First-principles data

ordered SrSe$_{0.75}$Te$_{0.25}$ [Pmmm, orthorhombic] was studied in DFT (r2SCAN), where its ρ$_{calc}$ equals 4.540 g/cm3, its average nearest-neighbor distance equals 3.157 Å, its a-axis length equals 4.511 Å, its unit cell dimension b equals 6.407 Å, its c-axis length equals 9.048 Å and its average distance between Sr and its 6 nearest neighbours equals 3.198 Å.
Co$_5$Si$_3$ [Cmmm, orthorhombic] was studied in PET-OMat-S (machine-learned potential), where its modulus of rigidity (Hill average) equals 119.6 GPa, its Hill-averaged Young's modulus equals 304.2 GPa, its highest zone-center phonon frequency of the computed cell equals 456.4 cm⁻¹, its Voigt-Reuss-Hill Poisson ratio ν$_{VRH}$ equals 0.272, its longitudinal sound velocity v$_l$ (polycrystalline) equals 7.168 km s⁻¹ and its transverse wave speed c$_T$ in a polycrystalline solid equals 4.012 km s⁻¹.
Within HISS, the (1 0 0) Mg$_4$Rh$_3$Cu surface [I4/mmm, tetragonal] (8.7 Å thick layer) is found to have a work function Φ of 4.05 eV.
Substitutional Ti on the Mn site in MnInCu$_2$Se$_4$ [I$\bar{4}$2m, tetragonal] (1 of 4 replaced) was studied in PBEsol+DMFT, where its long-time d-shell moment in the paramagnet (maximum over sites) equals 4.408 μB and its maximum equal-time d-shell moment equals 4.463 μB.
the (0001) Zr$_3$NO surface [R-3, rhombohedral] (5.2 Å thick layer) was studied in SOGGA, where its work function Φ equals 4.31 eV.
W$_6$Mo$_3$Cr$_3$C$_2$N$_{10}$ [Cm, monoclinic] was studied in PET-OMat-S (machine-learned potential), where its modulus of rigidity (Hill average) equals 204.5 GPa, its Hill-averaged Young's modulus equals 512.8 GPa, its highest zone-center phonon frequency of the computed cell equals 660.8 cm⁻¹, its E$_{mix}$ (ref. W$_2$MoCrN$_4$ and W$_2$MoCrC$_4$, both P-62m) equals -15.47 meV/atom, its Voigt-Reuss-Hill Poisson ratio ν$_{VRH}$ equals 0.254 and its longitudinal sound velocity v$_l$ (polycrystalline) equals 7.145 km s⁻¹.
Within PET-OMat-S (machine-learned potential), the (1 1 0) RuNi$_4$ surface [I4/m, tetragonal] (4.0 Å thick layer) is found to have a surface energy γ of 2.43 J/m².
$\mathrm{V_{Sc}}^{0}$ (next to 1 Au, 3 S and 2 Se) in Sc$_4$AuSeS$_2$ [P2/m, monoclinic] (relative to the pure elements, supercell of 32 atoms) was studied in DFT (LDA) (remark: doubtful: it includes the strain energy of another functional's geometry), where its formation energy E$_f$ equals 2.21 eV.
Within DFT-PBEsol, $\mathrm{V_{In}}^{0}$ in In$_4$N$_2$PAs [P-42m, tetragonal] (relative to the pure elements, supercell of 32 atoms) is found to have a formation energy E$_f$ of 2.65 eV.
Within r2SCAN+SOC, $\mathrm{P_{N}}$ (site 1 of 3) in Hf$_6$CN$_5$ [R-3, rhombohedral] (substituted fraction x = 1/20) is found to have a N(E) within ~0.4 eV of E$_F$ of 0.210 states/eV per atom.
$\mathrm{La_{Ta}}$ in rhombohedral double perovskite Ba$_2$BiTaO$_6$ (substituted fraction x = 1/4) was studied in r2SCAN+D3(BJ)-ATM (remark: doubtful), where its total spin moment per cell equals 2 μB.
Within MACE-MPA-0 (machine-learned potential), the (110) surface of PdAuIn2 [Fm-3m] (11.7 Å film) is found to have a surface energy γ of 0.41 J/m².
A neutral F interstitial in BeCdSe2 [P-4m2] (32-atom cell) was studied in DFT-PBEsol, where its theoretical largest gap near E$_F$ equals 1.517 eV and its theoretical gap between the highest occupied and lowest unoccupied levels equals 0.000 eV.
Within SevenNet-l3i5 (machine-learned potential), Cs$_3$Ag$_2$I [C2/c, monoclinic] is found to have a highest zone-center phonon frequency of the computed cell of 70.84 cm⁻¹.
Within DFT (LDA), the (0 1 0) CuVO$_3$ surface [Cm, monoclinic] (9.4 Å thick layer) is found to have an electron affinity of 5.07 eV.
$\mathrm{Ge_{N}}$ (site 3 of 5) in ordered YSc$_{1.5}$In$_{1.5}$N$_4$ [C2/m, monoclinic] (substituted fraction x = 1/16) was studied in r2SCAN+D3(BJ), where its total spin moment per cell equals 1 μB and its largest on-site spin moment equals 0.330 μB.